Simulation summary

* L21 ScCu2Ga, (110) facet, 10.8 Å film: PET-OMAD-S (machine-learned potential) specific surface energy 1.44 J/m^2
* Na2TlAs (P2_1/m), (010) facet, 6.8 Å film: HSE06 specific surface energy 0.35 J/m^2
* RbHg2InTe4 (I222), (010) facet, 13.2 Å film: r2SCAN+D3(BJ)+SOC specific surface energy 0.21 J/m^2
* ordered Ge0.5Si0.5O2 (P-42_1m), (001) facet, 5.6 Å film: r2SCAN+D3(BJ) (remark: doubtful: it includes the strain energy of another functional's geometry) specific surface energy 1.41 J/m^2
* LiZrRhSn (F-43m), (110) facet, 6.8 Å film: N12 (remark: doubtful: it includes the strain energy of another functional's geometry) specific surface energy 1.95 J/m^2
* GdScGe (I4/mmm), (100) facet, 8.4 Å film: MACE-MPA-0 (machine-learned potential) specific surface energy 1.09 J/m^2
* Ta2W3Mo4 (P-3m1), (11-20) facet, 6.7 Å film: PBEsol specific surface energy 3.39 J/m^2
* B4PAs2Sb (Cm), (010) facet, 5.1 Å film: r²SCAN specific surface energy 1.50 J/m^2
* LaYIrGa (Amm2), (010) facet, 6.2 Å film: PET-OMat-S (machine-learned potential) specific surface energy 0.85 J/m^2
* NiTaO4 (I4_1md), (110) facet, 7.0 Å film: PBEsol specific surface energy 1.00 J/m^2
* La2Rh2Au (Cmmm), (110) facet, 11.4 Å film: HSE06 (remark: doubtful: it includes the strain energy of another functional's geometry) specific surface energy 1.10 J/m^2
* BaIn2Ir4Sn4 (I-42m), (100) facet, 10.6 Å film: optPBE-vdW (remark: doubtful: it includes the strain energy of another functional's geometry) specific surface energy 1.55 J/m^2